Computed values

NiYB$_4$ in No. 139
functional: r²SCAN
formation energy from the elements: -0.6 eV per atom

Ni$_4$Ti$_2$ZrHfSi$_4$ in No. 8
functional: SevenNet-l3i5 (machine-learned potential)
remark: doubtful: it relaxed to a cell whose proportions differ from the given one's by over 8%
formation energy from the elements: -0.5 eV per atom

Mo2CrRuN4 in P3m1
functional: r2SCAN+rVV10
formation energy from the elements: -0.3 eV per atom

Ti2WRu in P4/mmm
functional: r²SCAN
formation energy from the elements: -0.4 eV per atom